First-principles data

r2SCAN+rVV10 run on monoclinic DyI3 (#12) (remark: 4f levels left out) finished: E above hull = 0.0 meV/atom, mass per unit volume = 5.33 g/cm^3, ΔEf with SOC = -1.591 eV atom⁻¹ [expt.: DyI3 (hexagonal, R-3): formation enthalpy -607 kJ/mol]
r²SCAN run on monoclinic AlGa5Zn6 (#12) finished: mean atomic volume = 16.0 Å³/atom
r2SCAN + SOC run on monoclinic MgSrI4 (#10) finished: valence-band spin splitting = 0.00 meV, valence-band spin-splitting constant = 0.00 eV Å, spin splitting ΔCB = 0.00 meV, spin-splitting parameter α of the conduction band = 0.00 eV Å
r²SCAN run on hexagonal Al3La (#194) finished: hyperbolic spectral bandwidth Δ(ħω) = 0.00 eV, average interband dielectric loss factor ε″ over the 800–2500 nm band = 64